First-principles data

At the HSE06 at r²SCAN's lattice level, S replacing O (S_O) in monoclinic InGaZnO4 (space group P2/m) (Cs-symmetry configuration with q = 0, row-wise Ga–Zn order) (remark: the structure may be metastable in r2SCAN) shows a S-Ga bond distance at the defect site of 2.227 angstrom.